tetragonal perovskite BaTiO3, interstitial silicon by HSE06 + a hydrogenic model with r²SCAN's band mass (remark: the perfect host is probably unstable at 0 K; a lower state may be missing; the host's gap is unsure; this method missed its lab check) -> (3+/4+) charge transition level above the VBM 3.35 eV, (3+/4+) charge transition level below the CBM 0.02 eV, (2+/3+) charge transition level above the VBM 3.37 eV, (2+/3+) charge transition level below the CBM 0.00 eV, (+/2+) charge transition level above the VBM 3.37 eV, (+/2+) charge transition level below the CBM 0.00 eV
ordered In0.125Al0.875N [Cm, #8], hafnium dopant on an aluminum site, an ordered alloy, on the 4b site with 4 N neighbours at a mean 1.89 Å by HSE06 (remark: a lower state may be missing; spin-orbit coupling matters here, and is left out; less sure for a partly filled d or f shell; the host's gap may be too narrow; this method missed its lab check) -> (0/+) charge transition level above the VBM 4.38 eV, (0/+) charge transition level below the CBM 0.17 eV